Calculated properties

compound	system	theory	remark	binding energy (positive if bound) relative to 2 separate atoms of interstitial H 5.3 Å into the GaN (Fermi level at mid-gap of GaN) [eV]	binding energy (positive if bound) relative to 2 separate atoms of interstitial H 5.3 Å into the GaN (Fermi level at the CBM of GaN) [eV]
an N vacancy with added 2 H near the interface of pseudomorphic Al0.25Ga0.75N on GaN(0001)	1.6 Å into the GaN from interface 1, the Ga face, (0001), of GaN against Al0.25Ga0.75N	HSE06	one site in one model; not checked against measurements	1.43	3.09